Calculated properties

PBE+D3(BJ) run on trigonal WTaS₃Se [P3m1] finished: formation energy = -0.95 eV per atom
SevenNet-0+D3(BJ) (machine-learned potential) run on trigonal BaSr₂MgGe₂O₈ [P-3m1], at the lattice parameters of BaSr₂MgSi₂O₈ finished: lowest optical phonon at the zone centre (negative if imaginary) = -94.08 cm⁻¹
DFT-r2SCAN run on TlBr, 2D slab, biaxial strain ε_∥ = +3.2% finished: electron affinity = 2.43 eV
PBE+D3(BJ) run on orthorhombic InGaAsBi [Pmm2] finished: formation energy = -0.03 eV per atom
DFT-PBE run on trigonal NiAgAl₃ [P3m1], +1.2% isotropic strain within the (0001) plane finished: lattice constant a = 4.275 Å, lattice constant c = 15.36 Å, density = 5.074 g/cm³, mean distance to the nearest neighbour = 2.470 Å, shortest distance from Al to its first shell of neighbours = 2.363 Å, longest distance from Al to its first shell of neighbours = 2.969 Å
DFT-PBE run on rhombohedral CsLaNF [R3m], uniaxial [11-20] strain of -3% finished: volume = 22.8 Å³ per atom
DFT-PBE run on tetragonal ordered BaPd₂P₀.₅As₁.₅ [P4mm], +2% isotropic strain within the (110) plane finished: density of states within about 0.2 eV of the Fermi level = 0.421 states/eV per atom, mean in-plane stress, positive in tension = 1.109 GPa
SCAN run on orthorhombic ordered Si₀.₅Ge₀.₂₅Sn₀.₂₅ [Pmma], +1.6% axial strain along [100] at fixed cross-section finished: density of states within about 0.2 eV of the Fermi level = 0.078 states/eV per atom
DFT-PBE run on tetragonal ordered SrZr₀.₅Ti₀.₅O₃ [I4/m] finished: volume = 13.3 Å³ per atom
DFT-PBE run on hexagonal Co₂AgCu [P-6m2], at the lattice parameters of Co₂AgAl finished: resistivity times mean free path, ρλ (mean over directions) = 7.683 10⁻¹⁶ Ω m², resistivity times mean free path, ρλ (in the basal plane) = 6.367 10⁻¹⁶ Ω m², resistivity times mean free path, ρλ (along c) = 13.09 10⁻¹⁶ Ω m²
DFT-r2SCAN run on orthorhombic RbNa₂FeO₃ [Pnma] finished: net magnetic moment = 0.00 μB per atom
DFT-r2SCAN run on tetragonal PbGe₇ [I-42m] finished: calculated band gap = 0.00 eV